Task: estimate the transition-state theory on optB88-vdW//r²SCAN+rVV10 result for the reaction CH3O3S* + H2 → MeSO3H + H* at a full inhibitor layer of methanesulfonic acid (bound by MeSO3H + OH* → CH3SO3* + H2O; 0.7 per nm²) on methylated amorphous SiO2 (a model of SiOCH), with 2.8 Si-CH3 and 1.4 OH per nm² (1.45 nm² cell, gas at 10 Pa) (remark: r2SCAN+rVV10 missed its lab check on layers' densities and losses; one patch of a glass that a learned potential made; the slab may have a lower form).
Answer: Arrhenius activation energy of the reaction from the adsorbed state at 250 °C 1.86 eV, log10 of the first-order rate constant for reaction of the adsorbed species, in s⁻¹, at 250 °C -9.0, base-10 logarithm of the reverse rate coefficient in s⁻¹ at 250 °C 2.3, Arrhenius activation energy for desorption of the gaseous product at 250 °C 0.52 eV, log10(k_des/s⁻¹) of the gaseous product at 250 °C 11.2 and base-10 logarithm of the reactive sticking coefficient, 250 °C -20.5